First-principles data

VASP (PBEsol with hybrid band edges) gives CuScO2 grown at 835 °C (anion share 1, Cu share 0) with Mg at a doping level of 10^19.85 cm⁻³ (remark: in holes, at the solubility limit) a common logarithm of the doping limit per cubic centimetre of 17.44.
r²SCAN+rVV10 predicts that ordered InBr0.5Cl0.5 (#225) has a ΔEf of -0.82 eV atom⁻¹.
r²SCAN predicts that Dy5Pd2Pb (#140) has an atomic volume of 25.8 A^3/atom.
r²SCAN gives tetragonal MnCuAs (P4/nmm) a density of 7.09 g cm⁻³, an E_compound − E_competing phases of 54 meV atom⁻¹, an E_coh per atom of 3.57 eV atom⁻¹ and a density of states at the Fermi level of 0.13 per eV per atom.
r²SCAN+rVV10 predicts that Sc2Pt2Hg (#99) has a ΔEf of -1.00 eV atom⁻¹.
r²SCAN+rVV10 gives KLaAsCl (P4/mmm) a computed band gap of 0.44 eV.
PBE gives auricupride (Cu3Au) a density of 11.92 g cm⁻³, an E_compound − E_competing phases of -15 meV atom⁻¹, an E_coh per atom of 3.45 eV atom⁻¹ and a density of states at the Fermi level of 0.28 per eV per atom.
r²SCAN predicts that Ti2NbC3 (#164) has a ΔEf of -0.89 eV atom⁻¹.